DFT results

When monoclinic NdO8Sr2V3 in C2/m, No. 12 is calculated with PBE+U, the formation energy is -2.92 eV/atom.